Simulation summary

Within r2SCAN meta-GGA, a neutral P-on-Ir antisite in La2RuIrP2O2 (space group P-4m2) (32-atom cell, from the pure elements) is found to have a defect formation energy of 3.24 eV.

A neutral Fe vacancy (site 1 of 4) in cubic MnFe15 (space group #221) (32-site supercell, μ_Fe at the Fe-rich limit) was studied in DFT (PBEsol), where its defect formation energy equals 2.41 eV.